Computed values

foordite (Nb2SnO6), Nb on the Sn site (Nb(Sn)), optimal growth conditions for forming the defect | r2SCAN with HSE06 band edges (remark: further charges may be stable) | defect formation energy E^f for a mid-gap Fermi level 1.57 eV
Ba2MgF6 (space group I4/mmm), electrons | HSE06 + spin-orbit coupling | Seebeck coefficient (1e+18 cm⁻³ doping, 900 K) -605 μV K⁻¹ | Seebeck coefficient (1e+19 cm⁻³ doping, 900 K) -408 μV K⁻¹ | Seebeck coefficient (1e+20 cm⁻³ doping, 900 K) -222 μV K⁻¹ | Seebeck coefficient (1e+21 cm⁻³ doping, 900 K) -83 μV K⁻¹
zinc-blende GeSi, Cr replacing Si (Cr(Si)) | DFT-HSE06 (remark: further charges may be stable) | charge-state transition level (0/-1) referenced to the VBM 0.58 eV | charge-state transition level (0/-1) under the CBM 0.51 eV
Mn2Ba2Sb2O (space group P6_3/mmc, #194) | r2SCAN + spin-orbit coupling | Mn orbital magnetic moment (spin quantization axis along c) 0.022 μB | orbital moment of Mn for a-axis magnetisation 0.013 μB
MnCoCuO4 (space group P4_122, #91) | r2SCAN + spin-orbit coupling | MCA constant -0.040 MJ/m³ | magnetic anisotropy ΔE -0.017 meV per magnetic atom
Ga2InN3 (space group Cmc2_1, #36), Eu replacing In (Eu(In)), chemical potentials set by the host's decomposition products | r2SCAN with HSE06 band edges | E_form at the VBM (q = 0) 1.05 eV
Pd9Ni2Mn (space group P4/mmm, #123) | r2SCAN + spin-orbit coupling | Mn orbital magnetic moment (spin quantization axis along c) 0.014 μB | orbital moment of Mn for a-axis magnetisation 0.015 μB
Zr2N2Se (space group P6_3/mmc, #194) | HSE06 + spin-orbit coupling | intrinsic thermopower at 600 K -215 μV K⁻¹ | intrinsic thermopower at 900 K -186 μV K⁻¹